First-principles data

Calculations on CaCu4Cd in F-43m with GGA-PBEsol yield a Poisson's ratio (Voigt–Reuss–Hill average) of 0.324, an isotropic aggregate VP of 4.480 km/s, a transverse acoustic velocity vT in polycrystalline form of 2.289 km/s and a θD from the mean sound velocity of 309.2 K.
Calculations on TaTi2Ni6Al3 in Immm with r²SCAN yield a D(E) averaged from about 0.4 eV below to about 0.4 eV above EF of 0.710 states/eV per atom, a highest zone-center phonon frequency of the computed cell of 337.2 1/cm and a mixing enthalpy with respect to Fm-3m TiNi2Al and Fm-3m TaNi2Al of 1.033 meV atom⁻¹.
With GGA-PBEsol, we obtain for ScRhTe in F-43m (+2.25% (001) biaxial strain, out-of-plane dimension fixed) a computed Eg of 0.15 eV.
As measured, In0.5Al0.5P (alloy, F-43m) has a smallest direct gap of 2.61 eV (film, 6e+17 carriers per cm³, p-type cladding layer in laser structure, photoreflectance). Calculations on ordered In0.5Al0.5P in P-4m2 with r²SCANh yield a computed Eg of 2.25 eV.
Calculations on Na2TlInBr4 in P2/m with revM06 yield a computed Eg of 4.46 eV.
With r²SCAN, we obtain for CsRbMg2Bi2 in P4mm a highest zone-center phonon frequency of the computed cell of 244.1 1/cm and a mixing enthalpy with respect to P4/nmm CsMgBi and P4/nmm RbMgBi of 3.724 meV atom⁻¹.
Calculations on YRh2NiB in P4/mmm with HISS yield a B0 of 196 GPa.
With HISS, we obtain for Ag2SiS3 in Cc (-3% uniaxial strain along [010]) a computed min. direct gap of 3.114 eV, a strain energy per atom of 3.672 meV atom⁻¹ and a uniaxial normal stress (compression negative) of -1.781 GPa.
With HSE, we obtain for HgZn5S6 in C222 a computed Eg of 2.64 eV.
Calculations on Al5Ge3 in P1 (cell parameters taken from Si5Ge3) with GGA-PBEsol (remark: without LO-TO splitting) yield a highest phonon wavenumber at q = 0 (without LO–TO splitting) of 251 1/cm.
With r²SCAN, we obtain for MgScHf in P4/nmm a mass per unit volume of 5.979 g/cc, a mean nearest-neighbor separation of 3.136 Å, a lattice parameter a of 3.209 Å, a lattice parameter c of 13.36 Å and a mean distance d_avg of the 12 nearest atoms from the Hf site of 3.178 Å.
With HSE, we obtain for Mn3Pt in P63/mmc (remark: doubtful: a missing or small moment may come from starting with too little spin, or none; without LO-TO splitting) a highest phonon wavenumber at q = 0 (without LO–TO splitting) of 342 1/cm.
With GGA-PBEsol, we obtain for CdSiF6 in R-3 a static relative permittivity of 5.6.
With revTPSS, we obtain for BaMg6Al2 in P4/mmm a volume per atom of 24.9 Å^3/atom.
With HSE, we obtain for Pb3GeS4 in Amm2 (on the lattice of Pb3SnS4) a computed min. direct gap of 1.693 eV.
Calculations on Mg2PdGa3 in Pmm2 with r²SCAN+rVV10 yield a heat of formation of -0.34 eV atom⁻¹.
With r²SCAN, we obtain for BaCaAg2Sn2 in Imm2 ((100) biaxial strain, ε = -0.75%) a volume per atom of 27.3 Å^3/atom.
Calculations on SrAg2GaGe in I4mm with MACE-MPA-0 (machine-learned potential) yield an elastic stiffness c44 of 27.36 GPa, a Poisson's ratio (Voigt–Reuss–Hill average) of 0.313, an isotropic aggregate VP of 3.599 km/s, a transverse acoustic velocity vT in polycrystalline form of 1.878 km/s and a θD from the mean sound velocity of 221.9 K.
Calculations on CaYGe2 in Amm2 (cell parameters taken from CaYSi2) with r²SCAN yield an electron-phonon coupling constant λ of 0.401 and an electronic mean free path ℓ at 300 K of 5.447 nm.
With PBEsol+D3(BJ), we obtain for magnesium metasilicate post-perovskite (+3.38% shear, axes [010] and [100]) a strain energy per atom of 3.249 meV atom⁻¹ and a σ_shear of 3.837 GPa.
Calculations on Y2SiMoO8 in I-4 (+2.4% biaxial strain in the (001) plane, other dimensions held) with r²SCAN yield a static relative permittivity of 16.5.
With r²SCAN, we obtain for SrPdRuGe2 in F222 a D(E) averaged from about 0.4 eV below to about 0.4 eV above EF of 0.370 states/eV per atom.
With GGA-PBEsol, we obtain for SrAgIrGe2 in I-4m2 a D(E) averaged from about 0.2 eV below to about 0.2 eV above EF of 0.535 states/eV per atom, a Hill shear modulus of 34.32 GPa, an E_VRH of 91.37 GPa, an elastic stiffness c11 of 147.3 GPa, an elastic stiffness c12 of 51.64 GPa and an elastic stiffness c13 of 71.09 GPa.
Calculations on NbTiGe in P-62m with BLYP (remark: doubtful: it includes the strain energy of another functional's geometry) yield a heat of formation of -0.40 eV atom⁻¹.
Calculations on ordered ZnS0.8Te0.2 in R3m (at 1.5 gigapascals) with SevenNet-0+D3(BJ) (machine-learned potential) (remark: without LO-TO splitting) yield a highest phonon wavenumber at q = 0 (without LO–TO splitting) of 307 1/cm.
Calculations on Ba2ZnO2Cl2 in C2/m with HSE yield a heat of formation of -2.40 eV atom⁻¹.
With r²SCAN, we obtain for Y2Co2In in Immm a D(E) averaged from about 0.2 eV below to about 0.2 eV above EF of 0.722 states/eV per atom, a spin polarization near the Fermi level of -43.76 % and a largest on-site spin moment of 1.620 Bohr magnetons.
Calculations on Ba2Zn4Al2SiGe in Amm2 (uniaxial strain ε = -1.5% along [001]) with HSE yield a D(E) averaged from about 0.2 eV below to about 0.2 eV above EF of 0.313 states/eV per atom.
With HSE, we obtain for ScAgS2 in P3m1 a volume per atom of 21.0 Å^3/atom.
With WC, we obtain for ZrPtCoZn in I-4m2 a D(E) averaged from about 0.2 eV below to about 0.2 eV above EF of 0.404 states/eV per atom, a mean Fermi speed of 4.234 10⁵ m/s, a spin polarization near the Fermi level of 48.94 % and a largest on-site spin moment of 1.036 Bohr magnetons.
With DFT-LDA, we obtain for ordered NiGe0.5Si0.5 in Pmc21 a heat of formation of -0.48 eV atom⁻¹.
With r²SCAN, we obtain for CaHfIrAl in F-43m a mass per unit volume of 10.18 g/cc, a mean nearest-neighbor separation of 2.851 Å, a lattice parameter a of 6.585 Å and a mean distance d_avg of the 8 nearest atoms from the Ca site of 2.851 Å.